[r²SCAN] Pd7Cu3 (C2/m): density of states within about 0.4 eV of the Fermi level = 0.962 states/eV per atom
[HSE] YNbN2O (Pmc21): shear modulus (Hill average) = 71.79 GPa, Young's modulus (Hill average) = 190.1 GPa, Poisson's ratio (Hill average) = 0.324, longitudinal speed of sound in a polycrystal = 6.892 km/s, transverse speed of sound in a polycrystal = 3.515 km/s, elastic Debye temperature = 499.9 K
[HSE] BaMg2PtSi (I4mm), neutral Si self-interstitial (Si_i), supercell size: 25 atoms (remark: doubtful: the average over energy may be far from the value at the Fermi level itself, and can even change the other way): density of states within about 0.4 eV of the Fermi level = 0.304 states/eV per atom
[r²SCAN] Rb2PdI2Br4 (I4/mmm), Cl substituting for Br, 1 in 16: lattice constant a = 8.389 Å, lattice constant c = 8.909 Å, mean distance from the doped site to its nearest neighbour = 2.338 Å, change in volume per atom = -0.559 %
[HSE] Cu3Sn (I4/mmm), neutral Sn vacancy (VSn), Sn-rich case, periodic cell with 32 atoms (remark: doubtful: it includes the strain energy of another functional's geometry): defect formation energy = 0.83 eV
[HSE] half-Heusler TiPtGe, Na-on-Ti substitution (NaTi), on 1 of 8 sublattice sites (remark: doubtful: it includes the strain energy of another functional's geometry): substitution energy = 3.94 eV
[HISS] ThSi2-type YSi2, (110) surface, slab thickness = 8.3 Å: work function = 3.89 eV [measured: YSi2 (phase not stated): work function 3.48 eV (thermionic emission)]
[GAM] Y2CuTe, (010) film, thickness ≈ 11 Å, indices referred to the ordered cell, Se substituted for the outermost Te: work function = 3.66 eV
[HSE] Pb5SSe2Te2 (I4mm), (110) surface, slab thickness = 8.8 Å: calculated smallest direct gap = 1.498 eV
[rev-vdW-DF2] InAl2PSb2 (P3m1), (11-20) surface, 10.7 Å film: ionization potential = 4.98 eV
[r2SCAN+SOC] In2Al2N3P (P3m1), (11-20) surface, slab thickness = 5.1 Å: ionization potential = 5.22 eV
[r²SCAN] Hf2Pt3 (I4/mmm): energy of formation = -1.18 eV per atom
[GGA-PBEsol] ZrPdAs (P6_3/mmc), neutral Pd-on-Zr antisite (PdZr) (site 2 of 2), relative to the pure elements, supercell of 36 atoms (remark: doubtful): defect formation energy = 2.29 eV
[HSE] Ca2Pd2Ag (Immm), (100) surface, slab thickness = 4.5 Å (remark: doubtful): density of states within about 0.2 eV of the Fermi level = 0.383 states/eV per atom
[r2SCAN+SOC] Pd5Cu2Sb (I4/mmm), (100) surface, slab thickness = 6.1 Å: work function = 4.70 eV
[r²SCAN] Ta2CN (P-6m2), (11-20) surface, slab thickness = 5.9 Å: mean distance to the nearest neighbour = 2.089 Å, distance between the film's outermost nuclei = 4.317 Å, shortest distance between two atoms = 2.011 Å